When Zn(C2H5)* + IrCl3* → Zn(C2H5)Cl* + IrCl2* on Ir(111) is calculated with harmonic transition-state theory on rev-vdW-DF2 (remark: this method missed its lab check on barriers), the common logarithm of the rate constant of the forward reaction in s⁻¹ per site, at 200 °C and unit coverages is 5.7, the common logarithm of the rate constant of the forward reaction in s⁻¹ per site, at 300 °C and unit coverages is 7.0 and the common logarithm of the rate constant of the forward reaction in s⁻¹ per site, at 400 °C and unit coverages is 7.9.